Simulation summary

Si_2Ge≡Ge• dangling bond with added F, near the SiO2/relaxed Si0.5Ge0.5(001) interface, 0.6 Å into the Si0.5Ge0.5 from interface 2; HISS (remark: one site in one model; the site was built around H, so may be tight; a lower structure may be missing; not checked against measurements); reaction energy ΔE of passivation by atom exchange with F2 molecules, for a Fermi level in the middle of the Si0.5Ge0.5 band gap (ΔE < 0 if exothermic): -4.02 eV; passivation reaction energy (negative if exothermic) from HF, releasing 1/2 H2, Fermi level at mid-gap of Si0.5Ge0.5: -0.98 eV
missing O atom with N added, near the boundary of amorphous HfO2 on amorphous InGa3Zn2O8, 1.4 Å into the amorphous InGa3Zn2O8 from interface 1; HISS (remark: one site in one model; the glass itself may hold the carrier; the defect moves or rebonds away from this site; a nearby site is lower; a lower state of another sort isn't counted; includes a wider rearrangement of the stack; an unsure charge correction; the same calculation in HSE06 missed its lab check); E(+3/+1) − EV, with EV of amorphous InGa3Zn2O8: 3.36 eV
In-Ga-Zn oxide (amorphous, 2:3:1 metal atomic ratio), In atom (neighbours O at 2.05, 2.10, 2.14, 2.40 and 2.49 Å; nearest metal Ga at 3.15 Å; 2.13 Å from the defect) at an O vacancy holding one H (charge 0; as H on metal; the missing O was bonded to 2 In and 2 Ga; nearest metals Ga at 2.0 Å, In at 2.1 Å, Ga at 2.2 Å, In at 2.2 Å and Zn at 3.4 Å); r2SCAN meta-GGA (remark: not checked against measurements; a learned potential made the glass; it may ionize in a larger cell; this method's Ga and In couplings were 30 to 70% too small in two measured radicals; the isotropic part lacks core polarization; this form is never the stable one in HSE06); ¹¹⁵In Fermi contact hyperfine coupling: 755 MHz; smallest-magnitude principal value of the ¹¹⁵In hyperfine tensor: 742 MHz; intermediate-magnitude principal value of the ¹¹⁵In hyperfine tensor: 744 MHz; ¹¹⁵In hyperfine coupling tensor principal component (largest in magnitude): 778 MHz
polar orthorhombic (Pca21) HfO2 with Sc on 6.25% of the cation sites and P on 6.25% of the cation sites, stress-free, one quasi-random Hf28Sc2P2O64 cell, single domain, axis 1 the long one and 3 along the polarization as counted from fluorite; r2SCAN+rVV10 (remark: not checked against measurements); elastic constant C44: 76 GPa; elastic constant C55: 53 GPa; elastic constant C66: 93 GPa